According to r2SCAN, Fe2Co3Ge (space group P-3m1) has an absorption of a small sphere in water (400 to 700 nm) of 13 μm²/μm³ and an absorption of a small sphere in water (700 to 1350 nm) of 5.2 μm²/μm³.
According to r2SCAN, Ca4MgAg (space group P4/mmm) has an absorption of a small sphere in water (400 to 700 nm) of 57 μm²/μm³ and an absorption of a small sphere in water (700 to 1350 nm) of 4.7 μm²/μm³.
At the r2SCAN level, HfTa14Nb (space group Cmmm) shows an absorption of a small sphere in water (400 to 700 nm) of 20 μm²/μm³ and an absorption of a small sphere in water (700 to 1350 nm) of 3.2 μm²/μm³.
At the r2SCAN level, Ru$_2$RhAl$_3$ (space group Cmmm) shows an absorption of a small sphere in water (400 to 700 nm) of 21 μm²/μm³ and an absorption of a small sphere in water (700 to 1350 nm) of 9.3 μm²/μm³.
At the r2SCAN level, IrP$_4$ (space group P2$_1$/c) shows an absorption of a small sphere in water (400 to 700 nm) of 6.5 μm²/μm³ and an absorption of a small sphere in water (700 to 1350 nm) of 6.9 μm²/μm³.
At the r2SCAN level, La6YMg5 (space group Cmmm) shows an absorption of a small sphere in water (400 to 700 nm) of 21 μm²/μm³ and an absorption of a small sphere in water (700 to 1350 nm) of 4.7 μm²/μm³.
According to r2SCAN, Ti$_5$RhIr$_4$ (space group P4/mmm) has an absorption of a small sphere in water (400 to 700 nm) of 8.6 μm²/μm³ and an absorption of a small sphere in water (700 to 1350 nm) of 5.2 μm²/μm³.
According to r2SCAN, PdPt$_2$In$_4$ (space group R$\bar{3}$m) has an absorption of a small sphere in water (400 to 700 nm) of 20 μm²/μm³ and an absorption of a small sphere in water (700 to 1350 nm) of 4.4 μm²/μm³.